Computed values

Compound	System	Theory	Remark	Energy change on dissociation at 0 K [eV]
gas-phase reaction GaO⁻ → Ga⁻ + O	-	ωB97M-V//ωB97X-D3(BJ)	not checked against measurements; an atom's spin-orbit lowering may be too small	6.36
the gas-phase dissociation AlF2⁻ → AlF + F⁻	-	ωB97M-V//ωB97X-D3(BJ)	not checked against measurements	3.05
Si(CF3)F2⁻(g) → SiF2(g) + CF3⁻(g)	-	ωB97M-V//ωB97X-D3(BJ)	not checked against measurements	2.28
anion dissociation (WOF⁻ → WF⁻ + O, gas phase)	-	ωB97M-V//ωB97X-D3(BJ)	not checked against measurements; a ground state's spin is unsure	8.20
cleavage of free OsOCl4⁺ into OsOCl3 and Cl with the charge retained on the Cl fragment	-	ωB97M-V//ωB97X-D3(BJ)	not checked against measurements; far from the other functionals	4.73
gas-phase bond cleavage in AlO(OH)⁻ yielding Al(OH) + O⁻	-	ωB97M-V//ωB97X-D3(BJ)	not checked against measurements	3.88
cleavage of free Ru(CO)4(PF3)⁺ into Ru(CO)3(PF3) and CO with the charge remaining on Ru(CO)3(PF3)	-	ωB97M-V//ωB97X-D3(BJ)	not checked against measurements; far from the other functionals	1.19
the gas-phase dissociation GeH3Br⁺ → GeH2Br + H⁺	-	ωB97M-V//ωB97X-D3(BJ)	not checked against measurements	6.75
gas-phase dissociation SnMe3(SMe)⁺ → SnMe3 + SMe⁺	-	ωB97M-V//ωB97X-D3(BJ)	not checked against measurements	4.22
cleavage of free Hf(OH)3⁺ into Hf(OH)2 and OH with the charge remaining on Hf(OH)2	-	ωB97M-V//ωB97X-D3(BJ)	not checked against measurements	5.62
gas-phase dissociation ZnMe2(NH3)⁺ → ZnMe2⁺ + NH3	-	ωB97M-V//ωB97X-D3(BJ)	not checked against measurements	1.55
gas-phase dissociation Co(OAc)⁺ → Co + OAc⁺ (rearranged)	-	ωB97M-V//ωB97X-D3(BJ)	not checked against measurements	4.41
Cl loss from YCl3(PH3)⁺ to give YCl2(PH3)⁺ in the gas phase	-	ωB97M-V//ωB97X-D3(BJ)	not checked against measurements	1.55
the gas-phase dissociation CH2NMe2⁻ → CH3N(CH)CH3 + H⁻	parent molecule: dimethylaminomethyl radical	ωB97M-V//ωB97X-D3(BJ)	not checked against measurements; the ion is at best metastable	1.88
gas-phase dissociation Mo(EtCp)(CO)2(NO)⁺ → Mo(EtCp)(CO)2⁺ (rearranged) + NO	-	ωB97M-V//ωB97X-D3(BJ)	not checked against measurements; far from the other functionals; the double hybrid and the other functionals disagree; a ground state's spin is unsure	2.38
gas-phase dissociation HfF3(NMe2)⁻ → HfF3⁻ + NMe2	-	ωB97M-V//ωB97X-D3(BJ)	not checked against measurements	2.94
the gas-phase dissociation W(NtBu)(NMe2)⁻ → W(NMe2)⁻ + NtBu	-	ωB97M-V//ωB97X-D3(BJ)	not checked against measurements; a ground state's spin is unsure	5.90
the gas-phase dissociation SnCl4(PH3)⁻ → SnCl4⁻ + PH3	-	ωB97M-V//ωB97X-D3(BJ)	not checked against measurements	0.08
gas-phase dissociation GaH3(thf)⁺ → GaH2(thf)⁺ + H	thf: tetrahydrofuran	ωB97M-V//ωB97X-D3(BJ)	not checked against measurements	0.04
the gas-phase dissociation C2F3⁺ → CF2 + CF⁺	parent molecule: trifluorovinyl radical	ωB97M-V//ωB97X-D3(BJ)	not checked against measurements; a ground state's spin is unsure	1.90
F loss from CF2Cl⁺ to give CFCl⁺ in the gas phase	-	ωB97M-V//ωB97X-D3(BJ)	not checked against measurements	5.66
gas-phase dissociation Cp⁻ → C5H4⁻ (SMILES [C]1C=CC=C1) + H	parent molecule: cyclopentadienyl radical	ωB97M-V//ωB97X-D3(BJ)	not checked against measurements	4.92
gas-phase dissociation SiMe3(NiPr2)⁺ → SiMe2(NiPr2) + CH3⁺	-	ωB97M-V//ωB97X-D3(BJ)	not checked against measurements	6.43
cleavage of free SnF2Cl⁺ into SnF2 and Cl with the charge retained on the Cl fragment	-	ωB97M-V//ωB97X-D3(BJ)	not checked against measurements	5.02